Calculated properties

Within r2SCAN meta-GGA, SrCuNi2F8 (space group Cmmm, No. 65) is found to have a density of 4.439 g/cm³, a mean distance to the nearest neighbour of 2.022 Å, a lattice constant a of 6.730 Å, a lattice constant b of 7.176 Å, a lattice constant c of 6.515 Å and a mean distance from the Ni site to its 6 nearest neighbours of 2.038 Å.
ordered Sn0.25Ge0.5Si0.25C (space group Aem2, No. 39) was studied in r2SCAN meta-GGA, where its energy relative to the I-4 order equals 5.543 meV/atom.